{"formula": "Al(N(CH₃)₂)(CH₃O) adsorbed on the aluminum-terminated (110) face of D0₂₃-type ZrAl₃", "xc": "rev-vdW-DF2", "intra-adsorbate Al–O bond length [angstrom]": 1.83, "intra-adsorbate C–O bond length [angstrom]": 1.44}